Calculated properties

At the r2SCAN level, a Zn atom (bonded to 4 O; 2.61 Å from the defect) at interstitial H (charge -1; as a hydroxyl; nearest metals Zn at 2.4 Å, Zn at 2.5 Å, Zn at 2.6 Å, In at 2.6 Å and Ga at 2.8 Å) in amorphous InGaZnO₄ (remark: not checked against measurements; a learned potential made the glass; it may ionize in a larger cell; metals trap two of the electrons, and in HSE06 such forms are almost never as stable as charge +1; without the cell's charged background, about 0.2 eV higher per unit of positive charge; with the core hole its sign may differ) shows an initial-state ΔBE(Zn 1s) vs. the Zn mean in the defect-free film of -0.10 eV and a Zn 1s binding energy shift in the initial-state approximation, relative to the same atom without the defect of 0.15 eV.